Formula  System  Theory  Remark  Static dielectric constant perpendicular to c at fixed strain  Static dielectric constant parallel to c at constant strain, ε<sub>∥</sub>^S
wurtzite GaN with Sc on 8.33% of the cation sites  stress-free, one quasi-random Ga44Sc4N48 cell  LDA  not checked against measurements  10.04  11.29
wurtzite-type AlN with zinc substituted on 8.33% and zirconium on 8.33% of the cation sites  (0001) film, +1% epitaxial strain, one Al<sub>40</sub>Zn<sub>4</sub>Zr<sub>4</sub>N<sub>48</sub> SQS supercell  r2SCAN  not checked against measurements  9.04  12.06
Y-substituted wurtzite Al<sub>0.67</sub>Sc<sub>0.33</sub>N (8.33% cation-site substitution)  (0001) film, 0% epitaxial strain, one Al<sub>28</sub>Sc<sub>16</sub>Y<sub>4</sub>N<sub>48</sub> SQS supercell  r²SCAN+rVV10  not checked against measurements  10.09  13.94
wurtzite-type GaN with magnesium substituted on 12.5% and zirconium on 12.5% of the cation sites  fully relaxed, single Ga<sub>36</sub>Mg<sub>6</sub>Zr<sub>6</sub>N<sub>48</sub> SQS  r2SCAN  not checked against measurements  10.47  13.20
La-substituted wurtzite AlN (8.33% cation-site substitution)  (0001) film, -2% epitaxial strain, one Al<sub>44</sub>La<sub>4</sub>N<sub>48</sub> SQS supercell  PBEsol  not checked against measurements  9.81  11.78
Y-substituted wurtzite GaN (8.33% cation-site substitution)  fully relaxed, single Ga<sub>44</sub>Y<sub>4</sub>N<sub>48</sub> SQS  PBEsol  not checked against measurements  10.69  12.26
wurtzite-type GaN with magnesium substituted on 8.33% and germanium on 8.33% of the cation sites  fully relaxed, single Ga<sub>40</sub>Mg<sub>4</sub>Ge<sub>4</sub>N<sub>48</sub> SQS  LDA  not checked against measurements  9.83  10.88
wurtzite-type GaN with lithium substituted on 4.17% and zirconium on 8.33% of the cation sites  fully relaxed, single Ga<sub>42</sub>Zr<sub>4</sub>Li<sub>2</sub>N<sub>48</sub> SQS  PBEsol  not checked against measurements  10.87  12.61
wurtzite-type AlN with lithium substituted on 12.5% and phosphorus on 12.5% of the cation sites  fully relaxed, single Al<sub>36</sub>Li<sub>6</sub>P<sub>6</sub>N<sub>48</sub> SQS  r²SCAN+rVV10  -  9.36  11.04
Sc-substituted wurtzite AlN (50% cation-site substitution)  (0001) film, -1% epitaxial strain, one Al<sub>24</sub>Sc<sub>24</sub>N<sub>48</sub> SQS supercell  r2SCAN  not checked against measurements  10.11  15.24
wurtzite-type GaN with zinc substituted on 4.17% and tantalum on 2.08% of the cation sites  fully relaxed, single Ga<sub>45</sub>Zn<sub>2</sub>TaN<sub>48</sub> SQS  HSE06  not checked against measurements  9.56  10.76
wurtzite-type AlN with lithium substituted on 8.33% and tantalum on 8.33% of the cation sites  fully relaxed, single Al<sub>40</sub>Li<sub>4</sub>Ta<sub>4</sub>N<sub>48</sub> SQS  PBEsol  -  9.57  14.70
wurtzite-type GaN with beryllium substituted on 8.33% and germanium on 8.33% of the cation sites  fully relaxed, single Ga<sub>40</sub>Be<sub>4</sub>Ge<sub>4</sub>N<sub>48</sub> SQS  HSE06  not checked against measurements  9.49  10.69
wurtzite GaN with In on 50% of the cation sites  stress-free, one quasi-random Ga24In24N48 cell  r²SCAN+rVV10  not checked against measurements  11.34  12.58
wurtzite GaN with Mg on 8.33% of the cation sites and Si on 8.33% of the cation sites  stress-free, one quasi-random Ga40Mg4Si4N48 cell  PBEsol  not checked against measurements  10.17  11.27
wurtzite-type Al<sub>0.75</sub>Sc<sub>0.25</sub>N containing Hf at 18.8% of cation sites and charge-balancing cation vacancies at 6.25% of cation sites  fully relaxed, single Al<sub>24</sub>Sc<sub>12</sub>Hf<sub>9</sub>N<sub>48</sub> SQS  r2SCAN  -  10.45  29.75
wurtzite-type GaN with beryllium substituted on 16.7% and tin on 16.7% of the cation sites  fully relaxed, single Ga<sub>32</sub>Be<sub>8</sub>Sn<sub>8</sub>N<sub>48</sub> SQS  LDA  not checked against measurements  10.95  12.21
wurtzite GaN with In on 16.7% of the cation sites  (0001) film at -3% biaxial strain, one quasi-random Ga40In8N48 cell  r²SCAN+rVV10  not checked against measurements  9.39  10.80
wurtzite Al<sub>0.67</sub>Sc<sub>0.33</sub>N alloyed with Ti at 8.33% of the metal sites and C at 8.33% of the non-metal sites  fully relaxed, single Al<sub>28</sub>Sc<sub>16</sub>Ti<sub>4</sub>C<sub>4</sub>N<sub>44</sub> SQS  HSE06  -  10.26  15.42
wurtzite-type AlN with beryllium substituted on 25% and tin on 25% of the cation sites  fully relaxed, single Al<sub>24</sub>Be<sub>12</sub>Sn<sub>12</sub>N<sub>48</sub> SQS  LDA  -  10.84  12.57
wurtzite-type GaN with calcium substituted on 16.7% and zirconium on 16.7% of the cation sites  fully relaxed, single Ga<sub>32</sub>Ca<sub>8</sub>Zr<sub>8</sub>N<sub>48</sub> SQS  r²SCAN+rVV10  not checked against measurements  11.59  14.35
Cd-substituted wurtzite ZnO (50% cation-site substitution)  fully relaxed, single Zn<sub>24</sub>Cd<sub>24</sub>O<sub>48</sub> SQS  r²SCAN+rVV10  not checked against measurements; the gap is narrow, which makes responses unsure  10.85  11.67
In-substituted wurtzite AlN (8.33% cation-site substitution)  (0001) film, -3% epitaxial strain, one Al<sub>44</sub>In<sub>4</sub>N<sub>48</sub> SQS supercell  r2SCAN  not checked against measurements  7.65  9.01
wurtzite-type AlN with magnesium substituted on 8.33% and titanium on 8.33% of the cation sites  (0001) film, -1% epitaxial strain, one Al<sub>40</sub>Mg<sub>4</sub>Ti<sub>4</sub>N<sub>48</sub> SQS supercell  r²SCAN+rVV10  not checked against measurements  8.40  10.59
Y-substituted wurtzite AlN (41.7% cation-site substitution)  fully relaxed, single Al<sub>28</sub>Y<sub>20</sub>N<sub>48</sub> SQS  r2SCAN  -  11.23  14.46
Sc-substituted wurtzite AlN (41.7% cation-site substitution)  (0001) film, +1% epitaxial strain, one Al<sub>28</sub>Sc<sub>20</sub>N<sub>48</sub> SQS supercell  PBEsol  not checked against measurements  10.48  17.42
wurtzite-type Al<sub>0.67</sub>Sc<sub>0.33</sub>N with calcium substituted on 8.33% and hafnium on 8.33% of the cation sites  fully relaxed, single Al<sub>24</sub>Sc<sub>16</sub>Hf<sub>4</sub>Ca<sub>4</sub>N<sub>48</sub> SQS  r2SCAN  -  10.20  15.55
GaN in the wurtzite structure  (0001)-oriented film, +2% biaxial strain  r2SCAN  not checked against measurements  10.28  10.85
wurtzite-type AlN with boron substituted on 16.7% and lutetium on 16.7% of the cation sites  fully relaxed, single Al<sub>32</sub>B<sub>8</sub>Lu<sub>8</sub>N<sub>48</sub> SQS  r2SCAN  -  10.14  13.24
wurtzite GaN with Mg on 8.33% of the cation sites and Zr on 8.33% of the cation sites  (0001) film at 0% biaxial strain, one quasi-random Ga40Mg4Zr4N48 cell  r2SCAN  not checked against measurements  10.22  12.40
Sc-doped wurtzite GaN (25% of cations replaced), dopants in full columns along [0001]  fully relaxed Ga<sub>36</sub>Sc<sub>12</sub>N<sub>48</sub> supercell  LDA  not checked against measurements  10.68  12.43
wurtzite-type AlN with calcium substituted on 25% and titanium on 25% of the cation sites  fully relaxed, single Al<sub>24</sub>Ca<sub>12</sub>Ti<sub>12</sub>N<sub>48</sub> SQS  r2SCAN  -  11.03  13.46